PdAu2Ag (P2/m, No. 10) by PBEsol -> compression modulus 168 GPa
CsFe2As2 (I4/mmm, No. 139) by PBEsol -> V/N 20.9 Å^3/atom
NaLiNb2O6 (R3, No. 146), neutral Na vacancy (V(Na)), 40-atom supercell by PBEsol (remark: doubtful: the moment doesn't fit the electron count, so bands are partly filled on this k-mesh) -> net spin magnetisation per cell 0.773 Bohr magnetons, maximum site-projected spin moment 0.054 Bohr magnetons
Ag2Ni3Sn2 (Cm, No. 8), (010) surface, thickness t = 8.0 Å by LDA -> workfunction 4.78 eV
Ga2Al3Sb5 (Imm2, No. 44), (100) surface, thickness t = 4.4 Å by SCAN -> electron affinity 3.77 eV
Ta2Nb2CN2 (F222) by PBEsol -> unit-cell parameter a 6.191 Å, b lattice parameter 6.204 Å, cell length c 8.624 Å, crystal density 11.79 g/cc, average distance from each atom to its closest neighbor 2.166 Å, average distance between C and its 6 nearest neighbours 2.177 Å
Ga2PAs (C2/m), (100) surface, 6.6 Å film by MACE-MPA-0 (machine-learned potential) -> E_surf 0.76 J/m^2
CdSnAs2 (R-3m, No. 166), (11-20) surface, thickness t = 4.0 Å by PBEsol -> electron affinity 3.96 eV; vs measured: CdSnAs2 (I-42d): electron affinity 4.9 eV